First-principles data

organosilicate glass (SiCOH) with two methyl groups to three Si (modelled as Si27C18O45H54), reaction Si-O + HBr → Si-Br + H-O of one molecule with one Si-O bond, at one 1.63 Å bond picked for a low transition state, with the attacked Si bonded to 3 O and 1 C, and the leaving O to 2 Si at an angle of 140° to the bond
functional: PBE0-D3(BJ) on r2SCAN+rVV10 geometries
remark: not checked against measurements; the glass is a bond-switching model
initial-state energy (molecule next to the bond) referenced to the free gas and the bare glass: -0.38 eV

amorphous SiOCN with 11 at.% H (Si40O40N18C10H14 model), reaction Si-C + H2 → Si-H + H-C of one molecule with one Si-C bond, at one 1.93 Å bond picked as typical, with the attacked Si bonded to 1 O, 1 N and 2 C, and the leaving C to 4 Si at angles of 102°, 107° and 113° to the bond
functional: PBE0-D3(BJ) on r2SCAN+rVV10 geometries
remark: not checked against measurements; the glass is a bond-switching model
initial-state energy (molecule next to the bond) referenced to the free gas and the bare glass: 1.65 eV

hydrogenated amorphous silicon carbonitride (a-SiCN:H, 39 at.% H, Si36N22C28H54 cell), reaction Si-CH3 + H2 → Si-H + CH4 of one molecule with one Si-CH3 bond, at one 1.87 Å Si–C linkage selected for a low-energy saddle point, target Si bonded to 2 N and 2 C, leaving C to 3 H and 1 Si, with Si–C–X angles of 109°, 110° and 114°
functional: rev-vdW-DF2 on r2SCAN+rVV10 geometries
remark: not checked against measurements; the glass is a bond-switching model
initial-state energy (molecule next to the bond) referenced to the free gas and the bare glass: -0.11 eV

organosilicate glass (SiCOH) with 25% of the bridging O atoms replaced by CH2 (Si32C16O48H32 supercell), reaction Si-C + H2O → Si-OH + H-C of one molecule with one Si-C bond, at one 1.84 Å Si–C linkage selected for a low-energy saddle point, target Si bonded to 2 O and 2 C, leaving C to 2 H and 2 Si, with Si–C–X angles of 105°, 113° and 122°
functional: rev-vdW-DF2 on r2SCAN+rVV10 geometries
remark: not checked against measurements; the glass is a bond-switching model
initial-state energy (molecule next to the bond) referenced to the free gas and the bare glass: -0.38 eV